Formula  Space group  Case  Method  Remark  Result
AgGeSiP$_{3}$(010) surface  No. 8  film 3.8 angstroms in thickness  r2SCAN  -  surface energy σ 0.60 J/m^2
zirconium indium nitride Zr$_{4}$InN$_{2}$  No. 63  Zn$_{In}$ center, 1 out of 4  HISS  -  near-Fermi-level density of states (DOS, window half-width ≈ 0.4 eV) 0.284 states/eV per atom
TaNb2  I4/mmm  (001) surface, 4.9 Å film  MS-PBEl  doubtful: it includes the strain energy of another functional's geometry  surface energy σ 2.33 J/m^2
BaSc2S3  P-3m1  (11-20) surface, 9.5 Å film  PBEsol  -  surface energy σ 0.86 J/m^2
orthorhombic CuGeO3  Pmma  Ni substituting for Cu, 1 in 6  N12  not the ground state; doubtful: it includes the strain energy of another functional's geometry  substitutional energy 0.12 eV
Ta4CN  C2/m  neutral Ta vacancy (next to 1 C and 2 N), 36-atom cell, from the pure elements  r2SCAN  -  defect formation energy 3.20 eV
rubidium niobium chloride RbNbCl$_{6}$  No. 148  -  HSE06  doubtful  electron band mass 1.91 m_0
vanadium platinum boride VPtB  No. 63  -  HSEsol  -  near-Fermi-level density of states (DOS, window half-width ≈ 0.2 eV) 0.478 states/eV per atom
Ni-Ag-Cu compound NiAgCu$_{5}$  No. 107  -  SevenNet-0 (machine-learned potential)  -  E$_{f}$ 0.05 eV atom⁻¹
cobalt aluminum chloride CoAlCl$_{6}$  No. 5  freestanding sheet, 1 ML  HISS  -  theoretical bandgap 4.30 eV
chalcopyrite CuAlSe2  I-42d  Ni substituting for Cu, 25% Ni  PBEsol+SOC  -  net spin magnetization integrated over the cell 0.996 μB; highest spin magnetic moment among all atomic sites 0.740 μB; maximum on-site orbital magnetic moment (absolute value) 0.180 μB
zirconium tantalum selenide Zr$_{2}$TaSe$_{6}$  No. 12  freestanding sheet, 1 ML  SevenNet-l3i5 (machine-learned potential)  doubtful: it includes the strain energy of another functional's geometry  E$_{f}$ -1.13 eV atom⁻¹
indium gallium aluminum arsenide InGa$_{3}$Al$_{2}$As$_{6}$  No. 5  (100) facet, film 12.1 angstroms in thickness  r²SCAN+D3(BJ)-ATM  doubtful: it includes the strain energy of another functional's geometry  surface energy σ 0.88 J/m^2
ordered Cd$_{0.6}$Zn$_{0.4}$Se$_{0.2}$Te$_{0.8}$  No. 44  -  MS0  -  theoretical smallest direct gap 0.924 eV
perovskite LuGaO$_{3}$(001) surface  -  film 10.3 angstroms in thickness  HSE12s+SOC  -  VBM depth below vacuum 7.44 eV
scandium germanide ScGe$_{3}$  No. 63  (001) facet, film 5.7 angstroms in thickness  HSE06  doubtful  near-Fermi-level density of states (DOS, window half-width ≈ 0.2 eV) 0.458 states/eV per atom
barium tin copper selenide BaSnCuSe$_{3}$  -  film with its surfaces parallel to the (001) planes, ca. 9 Å thick, in the ordered crystal's own setting, outermost Se sites occupied by Te  MS-B86bl  -  vacuum work function 4.72 eV
MgCu$_{2}$SiS$_{2}$Se$_{2}$(110) surface  No. 42  film 5.5 angstroms in thickness  r2SCAN  -  VBM depth below vacuum 5.97 eV
Ba3GeO  Pm-3m  -  AM05  -  polycrystalline longitudinal elastic wave velocity v$_{l}$ 3.755 km/s; aggregate shear-wave velocity V$_{S}$ 2.226 km/s; Debye temperature (elastic) 234.5 K
Pt2NiZn  P4/mmm  neutral Zn vacancy, 32-atom cell, from the pure elements  r2SCAN  doubtful: the cells may be in different spin or electronic states, so their differences needn't come from the stated change  defect formation energy 1.37 eV
tantalum molybdenum nitride TaMoN  No. 129  Cd$_{Mo}$ center, 1 out of 8  mBEEF  doubtful: it includes the strain energy of another functional's geometry  substitutional energy 3.08 eV
CrMo2CN2  P-6m2  -  PBEsol  -  frequency of the lowest Γ-point optical mode (negative values denote imaginary frequencies) 181.6 1/cm
gold indium bismuth antimonide Au$_{4}$In$_{4}$Bi$_{3}$Sb  No. 8  neutral V$_{Au}$ center (next to 4 Bi, 3 In and 1 Sb), 36-atom supercell, referenced to the pure elements  HSE06  doubtful: it includes the strain energy of another functional's geometry  defect formation energy 0.45 eV
In-Al compound InAl$_{8}$  No. 139  (100) facet, film 13.2 angstroms in thickness  r2SCAN  -  near-Fermi-level density of states (DOS, window half-width ≈ 0.2 eV) 0.377 states/eV per atom